Calculated properties

- amorphous Al2O3 surface with an OH density of 7.2 nm⁻², H2O adsorbed on a full inhibitor layer of (dimethylamino)trimethylsilane (bound by SiMe3(NMe2) + H* → SiC3H9* + C2H7N; 2.7 per nm²), 1.11 nm² of surface per supercell: rev-vdW-DF2//r2SCAN+rVV10 (remark: r2SCAN+rVV10 missed its lab check on layers' densities and losses; one patch of a glass that a learned potential made; the slab has a lower form) energy change on adsorption of the intact molecule (negative if bound) -0.74 eV